Calculated properties

SiHCl [Pnma]
functional: r²SCAN+rVV10
formation enthalpy: -0.5 eV/atom